Compound  Space group  System  Theory  Remark  Result
ScBi3Sb2Te9  P3m1  Sn substituting for Bi (site 3 of 3), 1 in 9  r2SCAN+D3(BJ)  -  cell parameter a 4.291 Å; lattice parameter c 31.16 Å; ⟨d⟩ from the doped site to its 6 NNs 3.138 Å; volume change per atom -0.911 %
hexagonal C2 In1 Sn1 Ti4  #187  neutral vacancy on the Sn sublattice (VSn), 32-atom cell  HSE06 hybrid DFT  -  electronic DOS in a window of about ±0.4 eV centered on the Fermi energy 0.362 states/eV per atom
orthorhombic Li1 O3 Ru1(100) surface  #62  10.3 Å film  DFT-LDA  doubtful: it includes the strain energy of another functional's geometry  surface formation energy 1.61 J m-2
rhombohedral Al12 Cu1 Ni1  #148  -  EAM (force field)  -  compression modulus 91 GPa
tetragonal Ge1 Hf2  #140  Be atom occupying a Ge lattice site (BeGe), 1 in 8  r2SCAN+SOC  doubtful: it includes the strain energy of another functional's geometry  substitution energy 1.70 eV
monoclinic As1 P1  #12  two-dimensional crystal, 1 layer  rVV10  -  ΔE$_{f}$ 0.17 eV per atom
tetragonal Co2 Fe9 Pt1  #123  neutral Pt-on-Fe antisite (PtFe) (next to 4 Co and 10 Fe), 24-atom cell  HSE06 hybrid DFT  -  electronic DOS in a window of about ±0.4 eV centered on the Fermi energy 0.315 states/eV per atom; degree of spin polarisation around E$_{F}$ -31.84 %; total spin moment per cell 59.23 μ_B; highest spin moment of any atom 3.216 μ_B
Sr4ZnIn  P4/mmm  neutral Sr vacancy (4-fold site), 24-atom cell  r2SCAN meta-GGA  -  mean radial displacement of the defect's first coordination shell (positive outward) -0.543 Å; displacement d$_{max}$ of the most displaced host atom 0.559 Å